With r²SCAN+rVV10 with HSE06 band edges, we obtain for N(Se) in Mg2Ga2SeS4 [P-3m1] (in the growth that favours it most) (remark: further charges may be stable) a midgap formation energy of 2.74 eV.
With DFT (r2SCAN), we obtain for the (10-10) face of YbRhSn [P-62m] (outermost layer Yb, subsurface Rh) a scalar surface stress ½ Tr f (positive if tensile) of 0.9 N/m.